Simulation summary

- LiFePb2O6 (R3, #146): DFT (PBEsol) transverse speed of sound in a polycrystal 2.341 km/s, elastic Debye temperature 343.7 K
- Mn3Pd2 (P4/mmm): r2SCAN meta-GGA (remark: not the ground state; doubtful: it relaxed to a cell whose proportions differ from the given one's by over 8%) transverse speed of sound in a polycrystal 2.284 km/s, elastic Debye temperature 308.6 K
- CuAg (Pmmn, #59): DFT-LDA transverse speed of sound in a polycrystal 1.874 km/s, elastic Debye temperature 263.7 K
- HgF2 (Fm-3m): DFT (PBEsol) (remark: doubtful) transverse speed of sound in a polycrystal 1.221 km/s
- Nb2Ni3Pt (C2, #5): PET-OMat-S (machine-learned potential) transverse speed of sound in a polycrystal 2.654 km/s, elastic Debye temperature 367.8 K
- CaAl2Ga2O7 (P-1): SevenNet-0 (machine-learned potential) transverse speed of sound in a polycrystal 3.312 km/s, elastic Debye temperature 465.8 K
- PbCd3Te4 (Cm, #8): DFT (PBEsol) transverse speed of sound in a polycrystal 1.109 km/s, elastic Debye temperature 114.8 K
- Sr2Mo4SiGe3C2 (I4mm): MACE-MPA-0 (machine-learned potential) transverse speed of sound in a polycrystal 2.971 km/s, elastic Debye temperature 382.9 K
- Zn3CdP8 (P1, #1): SevenNet-0 (machine-learned potential) transverse speed of sound in a polycrystal 2.024 km/s, elastic Debye temperature 245.6 K
- Zr2VRe (R-3m): DFT (PBEsol) transverse speed of sound in a polycrystal 2.449 km/s, elastic Debye temperature 313.6 K
- BaCaSr4In2O2 (I4/mmm, #139): DFT (PBEsol) transverse speed of sound in a polycrystal 2.214 km/s, elastic Debye temperature 244.2 K
- MgCu2InGaS5 (Cm, #8): PET-OMat-S (machine-learned potential) transverse speed of sound in a polycrystal 2.581 km/s, elastic Debye temperature 312.5 K
- Y2Co2RhGe (C2/m, #12): PET-OMat-S (machine-learned potential) transverse speed of sound in a polycrystal 2.372 km/s, elastic Debye temperature 310.7 K
- Lu2TaBiO8 (C2, #5): DFT (PBEsol) transverse speed of sound in a polycrystal 2.312 km/s, elastic Debye temperature 336.3 K
- SnHfSi2O8 (C2/m): r2SCAN meta-GGA transverse speed of sound in a polycrystal 4.619 km/s, elastic Debye temperature 711.0 K
- MgSO4 (F-43m, #216): DFT (PBEsol) transverse speed of sound in a polycrystal 2.767 km/s, elastic Debye temperature 345.0 K
- Mg2Sn2GeO8 (C2, #5): DFT (PBEsol) transverse speed of sound in a polycrystal 3.223 km/s, elastic Debye temperature 471.8 K
- Ba2SrIn3Sn3H3 (R3, #146): PBE0+SOC transverse speed of sound in a polycrystal 2.211 km/s, elastic Debye temperature 245.5 K
- LaCo2PtAl2 (Cccm): HSE06 hybrid DFT transverse speed of sound in a polycrystal 3.030 km/s, elastic Debye temperature 396.7 K
- CsCaI3 (Cmcm, #63): DFT (PBEsol) transverse speed of sound in a polycrystal 1.305 km/s, elastic Debye temperature 124.4 K
- Lu3Cu2AgO6 (C2/m): DFT (PBEsol) transverse speed of sound in a polycrystal 2.120 km/s, elastic Debye temperature 290.8 K
- Cd2SiGeP2Bi2 (C2, #5): DFT-LDA transverse speed of sound in a polycrystal 1.928 km/s, elastic Debye temperature 216.7 K
- Ti5Co (P4/mmm, #123): DFT (PBEsol) transverse speed of sound in a polycrystal 3.043 km/s, elastic Debye temperature 409.8 K
- Ta2FeZn3 (R-3m, #166): DFT (PBEsol) (remark: not the ground state) transverse speed of sound in a polycrystal 2.823 km/s, elastic Debye temperature 388.9 K